We ran r2SCAN+D4 on Cu$_2$ZnSiS$_4$ (space group No. 31) (remark: doubtful: it includes the strain energy of another functional's geometry) and found that its formation energy is -0.74 eV/atom.
We ran DFT (LDA) on Ba4BiAs3O10 (space group P1) (remark: doubtful: it includes the strain energy of another functional's geometry) and found that its formation energy is -2.31 eV/atom.
When Nb$_2$SnS$_6$ (space group No. 164) is calculated with LAK (remark: doubtful: it includes the strain energy of another functional's geometry), the formation energy is -0.92 eV/atom.
We ran rVV10 on Ta$_2$Al$_3$Sn (space group No. 69) and found that its formation energy is 0.07 eV/atom.
We ran PET-OMat-S (machine-learned potential) on AgIn$_2$AsSe$_2$ (space group No. 119) and found that its formation energy is -0.36 eV/atom.
When CaZrPd$_2$ (space group No. 123) is calculated with DFT-PBEsol, the formation energy is -0.67 eV/atom.
We ran DFT (LDA) on HfAuCl$_6$ (space group No. 2) (remark: doubtful: it includes the strain energy of another functional's geometry) and found that its formation energy is -1.34 eV/atom.
When TaWMo$_2$N$_4$ (space group No. 164) is calculated with hybrid DFT (HSE06) (remark: doubtful: it includes the strain energy of another functional's geometry), the formation energy is -0.44 eV/atom.
When SrGa$_2$ (space group No. 191) is calculated with PET-OMat-S (machine-learned potential), the formation energy is -0.50 eV/atom.
When Hf$_2$TiSe$_6$ (space group No. 12) is calculated with rVV10, the formation energy is -1.20 eV/atom.
When W$_3$Te$_4$ (space group No. 176) is calculated with PET-MAD-S 1.6 (machine-learned potential), the formation energy is 0.22 eV/atom.
We ran optPBE-vdW on Ba$_2$Ag$_6$SnPb (space group No. 38) and found that its formation energy is -0.26 eV/atom.
When AgCuAl (space group No. 40) is calculated with hybrid DFT (HSE06), the formation energy is -0.12 eV/atom.
When Ni$_2$AuCu (space group No. 65) is calculated with DFT-PBEsol, the formation energy is 0.11 eV/atom.
We ran DFT-PBEsol on Na$_2$CdSiSe$_4$ (space group No. 121) and found that its formation energy is -0.76 eV/atom.
When ordered Ba$_{0.5}$Sr$_{0.5}$O (space group No. 123) is calculated with r2SCAN+D3(BJ)-ATM, the formation energy is -2.87 eV/atom.
When LaSiAl (space group No. 194) is calculated with PET-OMat-S (machine-learned potential), the formation energy is -0.66 eV/atom.
We ran r2SCAN+SOC on CdZn4S2Te3 (space group R3m) and found that its formation energy is -0.66 eV/atom.
We ran r2SCAN+rVV10 on FrKI$_2$ (space group No. 166) (remark: doubtful: it includes the strain energy of another functional's geometry) and found that its formation energy is -1.88 eV/atom.
We ran r2SCAN+SOC on CuPd$_2$Al$_4$ (space group No. 65) and found that its formation energy is -0.59 eV/atom.
When Ba$_2$NiLi (space group No. 160) is calculated with r2SCAN+rVV10, the formation energy is 0.15 eV/atom.
We ran DFT (r2SCAN) on Nb$_3$GaC$_2$ (space group No. 194) (remark: doubtful: two programs disagree under PBEsol) and found that its formation energy is -0.68 eV/atom.
We ran DFT (r2SCAN) on Rb$_2$In$_4$IClBr$_4$ (space group No. 65) and found that its formation energy is -1.19 eV/atom.
We ran PET-OMAD-S (machine-learned potential) on BaBeSbH (space group No. 156) and found that its formation energy is -0.64 eV/atom.